First-principles data

SCAN gives SrRu2GeP [I4mm, #107] a density of states within about 0.2 eV of the Fermi energy of 0.441 states/eV per atom. rev-vdW-DF2 gives CaAgCdSi2 [I-4m2, #119] a density of states within about 0.2 eV of the Fermi energy of 0.190 states/eV per atom. rSCAN predicts that SrMgZn3 [I-4m2, #119] has a density of states within about 0.2 eV of the Fermi energy of 0.530 states/eV per atom. rev-vdW-DF2 gives Hf2Ta3Pt [R-3m, #166] a density of states within about 0.2 eV of the Fermi energy of 0.698 states/eV per atom. BEEF-vdW predicts that Mg2NbCu3 [P4/mmm, #123] has a density of states within about 0.2 eV of the Fermi energy of 0.471 states/eV per atom. WC predicts that Ca2Cu3 [Immm] has a density of states within about 0.2 eV of the Fermi energy of 0.496 states/eV per atom. HSE03 predicts that Gd2Co2Si5Ge [Amm2] has a density of states within about 0.2 eV of the Fermi energy of 0.238 states/eV per atom, a spin polarisation of the electronic states near the Fermi level of 0.45 % and a maximum spin magnetic moment on a single atom of 7.078 Bohr magnetons. rev-vdW-DF2 predicts that Nb3W3Ge2Si [P-62m] has a density of states within about 0.2 eV of the Fermi energy of 0.384 states/eV per atom. r2SCAN-L predicts that Mg2Sc2Si2O [I4/mmm, #139] has a density of states within about 0.2 eV of the Fermi energy of 0.126 states/eV per atom. r2SCAN+SOC gives CaLa2PtAl3Ge2 [Amm2] a density of states within about 0.2 eV of the Fermi energy of 0.422 states/eV per atom. MS2 predicts that TiMoSi3C5 [P3m1] (+1% biaxial strain in the (0001) plane) has a density of states within about 0.2 eV of the Fermi energy of 0.302 states/eV per atom. DFT (PBEsol) gives Sn3Pb3Si2 [P3m1, #156] a density of states within about 0.2 eV of the Fermi energy of 0.236 states/eV per atom. DFT (PBEsol) gives TiCoGe [P-62m, #189] a density of states within about 0.2 eV of the Fermi energy of 0.814 states/eV per atom, a spin polarisation of the electronic states near the Fermi level of 6.11 % and a maximum spin magnetic moment on a single atom of 0.142 Bohr magnetons. rev-vdW-DF2 gives RbSi [P3m1] a density of states within about 0.2 eV of the Fermi energy of 0.373 states/eV per atom and a mean Fermi speed of 3.705 10⁵ m/s. DFT (PBEsol) gives Hf4FeNi [P4/mmm, #123] a density of states within about 0.2 eV of the Fermi energy of 1.067 states/eV per atom, a shear modulus (VRH average) of 56.43 GPa, a Hill-averaged Young's modulus of 150.0 GPa, an elastic stiffness c11 of 250.6 GPa, an elastic stiffness c12 of 89.80 GPa and an elastic stiffness c13 of 112.4 GPa. optPBE-vdW predicts that W5Mo4 [I4/mmm] has a density of states within about 0.2 eV of the Fermi energy of 0.531 states/eV per atom.